formula  symmetry  case  method  calculated band gap [eV]
MgRuAlB6  Pbam  -  HSE06  0.00
GeSi7C8  Pmm2  -  TASK  2.00
Fe₅F₁₈  P3̄1m  -  r2SCAN+U  1.65
GaTi₆SbH₂  I4/mmm  -  r2SCAN  0.00
AlSnO2(BO3)  Cmc21  -  r2SCAN  3.14
AlSe  P63/mmc  -  HSE06+D3  1.62
V₃Bi₂K₃O₁₂  C2/c  -  G0W0 with spin-orbit coupling  4.65
TiGe₂O₆  P4₂/mnm  -  HSE06  3.31
Hf₂ZnS₄  Pmma  spin-unpolarized  r2SCAN  0.00
ordered In₀.₂₅Al₀.₇₅P  I4̄2m  -  HSE06  2.37
MgZn5As4  I41cd  -  HSE06  1.20
SnZnRu  Fdd2  -  HSE06  0.28